## (101) surface of α-cristobalite SiO$_{2}$ with 4.9 Q³ silanols/nm², band of the rock of CH3 bonded to N (the 3rd highest in wavenumber of 3 such; 4 modes per cell) at the reacting site after the step O-SiMe3* + ZrCp(NMe2)3 → O-Zr(C5H5)(NMe2)2* + SiMe3(NMe2) (earlier: SiMe3(NMe2) binds at O-H and loses NMe2 as HNMe2), cell covering 1.6 square nanometres
r2SCAN+rVV10 results
remark: such values missed their lab check in r2SCAN+rVV10; the product may have lower forms
mean harmonic wavenumber weighted by IR intensity: 1083 cm⁻¹
harmonic vibrational frequency upon H-to-D isotopic substitution: 827 cm⁻¹

## 2H-molybdenum disulfide, Se–C defect pair (Se$_{\mathrm{S}}$–C$_{\mathrm{S}}$), 2H polytype, at the measured lattice, charge 0, C3v symmetry, local vibrational mode: the highest of 3, 2-fold degenerate
r2SCAN meta-GGA results
harm. freq.: 628 cm⁻¹
harmonic vibrational frequency ω calculated with the smaller number of displacements used for comparing DFT functionals: 631 cm⁻¹
vibrational frequency in the harmonic approximation with the defect's C labelled as ¹³C rather than ¹²C: 605 cm⁻¹

## hydroxylated (-111) face of monoclinic-phase HfO$_{2}$ with singly coordinated OH at 2.3 nm⁻² and bridging OH at 2.3 nm⁻², band of the O-H stretch of hydrogen-bonded OH bonded to two Hf (one mode per cell) at the reacting site before the step O-H* + AlMe3 → O-AlMe2* + CH4, cell covering 1.3 square nanometres
r2SCAN+rVV10 results
remark: such values missed their lab check in r2SCAN+rVV10
harm. freq.: 3112 cm⁻¹
harmonic vibrational frequency upon H-to-D isotopic substitution: 2270 cm⁻¹

## wurtzite gallium nitride, F–Ca defect pair (F$_{\mathrm{i}}$–Ca$_{\mathrm{Ga}}$), charge -2, Cs symmetry, local vibrational mode: the 7th highest of 8 found about its light atoms, in a phonon gap
r2SCAN meta-GGA results
remark: its lab check passed, but had no case like this; further local modes may be missing
harm. freq.: 387 cm⁻¹